reaction Ni(tmeda)* → Ni(CH3N(CH3)CH2CHN(CH3)CH3)* + H* on Ni/Si-terminated NiSi(010) (axes b < a < c), tmeda: tetramethylethylenediamine by RPBE//rev-vdW-DF2 (remark: this method puts whole depositions too far uphill) → Δ_rE for separately adsorbed species -0.34 eV